At the r2SCAN+rVV10 with HSE06 band edges level, a Fm-3m Cu (111)/R-3m SmSI (0001) Schottky contact (remark: this method failed a lab check: a barrier's change between two metals on one substrate; 4f levels left out) shows an electron barrier height of 0.435 eV and a hole barrier height of 2.74 eV. At the r2SCAN+rVV10 with HSE06 band edges level, a Fm-3m LaTe (100)/R-3m CdCN2 (01-12) Schottky contact (remark: this method failed a lab check: a barrier's change between two metals on one substrate) shows an electron barrier height of 0.930 eV and a hole barrier height of 2.67 eV. According to r2SCAN+rVV10 with HSE06 band edges, a Fm-3m Cu (111)/R-3 CaPtF6 (01-12) Schottky contact, lattice match 2 (remark: this method failed a lab check: a barrier's change between two metals on one substrate) has an electron barrier height of 1.05 eV and a hole barrier height of 3.59 eV. According to r2SCAN+rVV10 with HSE06 band edges, a P4/mmm TiAl (110)/P4_2/nmc HfO2 (001) Schottky contact (remark: this method failed a lab check: a barrier's change between two metals on one substrate) has an electron barrier height of 1.42 eV and a hole barrier height of 4.89 eV.